single adatom of Co on Cu(100) with one quarter of its top-layer sites taken by Sn by r2SCAN+rVV10 (remark: this method missed its lab check on metal adatoms; the adatom is metastable, as it's lower once it enters or rearranges the surface; the added element's arrangement is assumed) => adatom adsorption energy, E$_{ads}$ = E(slab+atom) − E(slab) − E(atom) -3.158 eV